Within r2SCAN, the indium manganese tin sulfide In2MnSn2S6 in C2/m is found to have a calculated band gap of 0.00 eV.
the lanthanum cerium copper oxide La3CeCu2O8 in Amm2 (at a pressure of 6 GPa) was studied in PBEsol, where its lattice constant a equals 5.550 Å, its lattice constant b equals 5.555 Å, its lattice constant c equals 11.90 Å, its density equals 7.348 g/cm³, its mean distance to the nearest neighbour equals 2.148 Å and its shortest distance from Ce to its first shell of neighbours equals 2.240 Å.
Mg5SnS4Te2 in P3m1 was studied in MS0, where its hole mass (harmonic mean over directions) equals 0.540 m_e.
Ge2HgS2Te in P-3m1 was studied in LDA (VWN), where its density of states within about 0.2 eV of the Fermi level equals 0.199 states/eV per atom.